First-principles data

HSE06 ΔSCF on r2SCAN geometries predicts that a Zn atom (neighbours O at 1.97, 2.03, 2.06 and 2.16 Å; H at 1.71 Å; nearest metal In at 2.99 Å; 1.71 Å from the defect) at interstitial H (charge -1; as H on metal; nearest metals Zn at 1.7 Å, In at 1.8 Å, Zn at 2.9 Å, In at 3.2 Å and Ga at 3.3 Å) in amorphous InGaZnO4 of low density (4.75 g/cm³) (remark: not checked against measurements; a learned potential made the glass; usually not the lowest form at this charge; without the cell's charged background, about 0.2 eV higher per unit of positive charge) has a core-electron binding energy shift ΔCEBE of Zn 2p from the Zn mean in the defect-free film of -0.26 eV. HSE06 ΔSCF predicts that a Zn atom (bonded to 3 O at 1.93 to 2.00 Å; 0.2 Å into the amorphous InGaZn4O7 from the interface) in a stack of amorphous InGaZn4O7 capped with amorphous Al2O3 (remark: atoms' shifts narrowly missed their lab check; one small model of the interface) has a Zn 2p binding energy shift relative to the average inside the amorphous InGaZn4O7 of 1.29 eV. LAK ΔSCF on r2SCAN geometries predicts that a Zn atom (neighbours O at 1.91, 1.94, 1.96 and 2.32 Å; nearest metal Ga at 2.82 Å; 2.35 Å from the defect) at interstitial H (charge +1; as a hydroxyl; nearest metals Zn at 2.4 Å, Zn at 2.5 Å, Ga at 2.6 Å, Zn at 2.7 Å and In at 2.7 Å) in amorphous indium gallium zinc oxide with an atomic ratio of In:Ga:Zn = 1:3:2 (remark: not checked against measurements; a learned potential made the glass; without the cell's charged background, about 0.2 eV higher per unit of positive charge) has a core-electron binding energy shift ΔCEBE of Zn 2p from the Zn mean in the defect-free film of 0.66 eV. r2SCAN ΔSCF gives a Zn atom (neighbours O at 2.00, 2.07, 2.09 and 2.15 Å; H at 1.66 Å; nearest metal Zn at 2.85 Å; 1.66 Å from the defect) at interstitial H (charge -1; as H on metal; nearest metals Zn at 1.7 Å, Zn at 1.7 Å, Ga at 2.5 Å, Zn at 3.0 Å and Ga at 3.2 Å) in amorphous In-Ga-Zn oxide (In:Ga:Zn = 1:1:2) (remark: not checked against measurements; a learned potential made the glass; usually not the lowest form at this charge; without the cell's charged background, about 0.2 eV higher per unit of positive charge) a core-electron binding energy shift ΔCEBE of Zn 2p from the Zn mean in the defect-free film of -0.08 eV. LAK ΔSCF on r2SCAN geometries predicts that a Zn atom (with a share of the trapped electrons; neighbours O at 1.93, 2.08 and 2.13 Å; nearest metal Zn at 2.46 Å; 1.64 Å from the defect) at an O vacancy holding one H (charge -1; as H on metal; the missing O was bonded to 1 In and 3 Zn; nearest metals Zn at 1.6 Å, Zn at 1.8 Å, In at 2.0 Å, Zn at 2.2 Å and Zn at 3.1 Å) in amorphous In-Ga-Zn oxide (In:Ga:Zn = 5:1:6) (remark: not checked against measurements; a learned potential made the glass; it may ionize in a larger cell; metals trap two of the electrons, and in HSE06 such forms are almost never as stable as charge +1; without the cell's charged background, about 0.2 eV higher per unit of positive charge) has a core-electron binding energy shift ΔCEBE of Zn 2p from the Zn mean in the defect-free film of -0.28 eV. PBEsol ΔSCF on r2SCAN geometries gives a native Zn interstitial complexed with a Cu-on-Zn substitution (Zn_i–Cu_Zn) in B4 zinc monoxide (charge +1, atom: Zn with 4 O at 1.90 to 2.24 Å, 1 Cu at 2.27 Å and 2 Zn at 2.65 Å, part of the defect) (remark: such values missed their lab check, which had only other elements) a Zn 2p core-level shift (CLS) referenced to the ideal bulk crystal of 1.07 eV. HSE06 ΔSCF gives a Zn atom (bonded to 4 O at 1.93 to 2.13 Å; 6.9 Å into the amorphous InGaZn4O7 from the interface) in a stack of amorphous InGaZn4O7 capped with amorphous HfO2 (remark: atoms' shifts narrowly missed their lab check; one small model of the interface) a Zn 2p binding energy shift relative to the average inside the amorphous InGaZn4O7 of -0.18 eV. LAK ΔSCF on r2SCAN geometries predicts that a Zn atom (with a share of the trapped electrons; neighbours O at 1.92 and 1.97 Å; nearest metal Zn at 2.39 Å; 1.49 Å from the defect) at an O vacancy (charge 0; the missing O was bonded to 4 Zn; nearest metals Zn at 1.5 Å, Zn at 1.8 Å, Zn at 1.9 Å, Zn at 2.8 Å and Zn at 3.3 Å) in amorphous In-Ga-Zn oxide (In:Ga:Zn = 1:1:4) (remark: not checked against measurements; a learned potential made the glass) has a core-electron binding energy shift ΔCEBE of Zn 2p from the Zn mean in the defect-free film of 0.62 eV. LAK ΔSCF on r2SCAN geometries predicts that a Zn atom (neighbours O at 1.91, 1.91 and 2.03 Å; H at 1.71 Å; nearest metal Zn at 2.61 Å; 1.71 Å from the defect) at an O vacancy holding two H (charge 0; as two H on metals; the missing O was bonded to 1 Ga and 3 Zn; nearest metals Zn at 1.6 Å, Ga at 1.9 Å, Zn at 1.9 Å, Zn at 3.0 Å and Zn at 3.2 Å) in a-Ga-Zn-O (cation ratio Ga:Zn = 1:2) (remark: not checked against measurements; a learned potential made the glass) has a core-electron binding energy shift ΔCEBE of Zn 2p from the Zn mean in the defect-free film of -0.44 eV. r2SCAN ΔSCF predicts that a Zn atom (neighbours O at 1.97, 2.01 and 2.11 Å; H at 1.66 Å; nearest metal Zn at 2.64 Å; 1.66 Å from the defect) at interstitial H (charge -1; as H on metal; nearest metals Zn at 1.7 Å, Zn at 1.9 Å, Zn at 2.3 Å, Zn at 2.8 Å and Zn at 3.0 Å) in amorphous Ga-Zn oxide (Ga:Zn = 1:1) (remark: not checked against measurements; a learned potential made the glass; usually not the lowest form at this charge; includes a lasting rearrangement of the glass; without the cell's charged background, about 0.2 eV higher per unit of positive charge) has a core-electron binding energy shift ΔCEBE of Zn 2p from the Zn mean in the defect-free film of 0.40 eV. r2SCAN ΔSCF predicts that a Zn atom (neighbours O at 1.90, 1.91 and 2.04 Å; H at 1.68 Å; nearest metal Zn at 2.92 Å; 1.68 Å from the defect) at an O vacancy holding one H (charge -1; as H on metal; the missing O was bonded to 3 In and 1 Zn; nearest metals Zn at 1.7 Å, In at 2.1 Å, In at 2.4 Å, In at 2.5 Å and In at 3.5 Å) in amorphous indium gallium zinc oxide with an atomic ratio of In:Ga:Zn = 3:1:2 (remark: not checked against measurements; a learned potential made the glass; it may ionize in a larger cell; metals trap two of the electrons, and in HSE06 such forms are almost never as stable as charge +1; without the cell's charged background, about 0.2 eV higher per unit of positive charge) has a core-electron binding energy shift ΔCEBE of Zn 2p from the Zn mean in the defect-free film of 0.21 eV. r2SCAN ΔSCF predicts that a Zn atom (with a share of the trapped electrons; neighbours O at 1.95, 2.00 and 2.02 Å; nearest metal Zn at 2.62 Å; 1.8 Å from the defect) at an O vacancy (charge 0; the missing O was bonded to 4 Zn; nearest metals Zn at 1.6 Å, Zn at 1.7 Å, Zn at 1.8 Å, Zn at 1.9 Å and Zn at 2.7 Å) in amorphous indium gallium zinc oxide with an atomic ratio of In:Ga:Zn = 1:3:6 (remark: not checked against measurements; a learned potential made the glass) has a core-electron binding energy shift ΔCEBE of Zn 2p from the Zn mean in the defect-free film of 0.37 eV.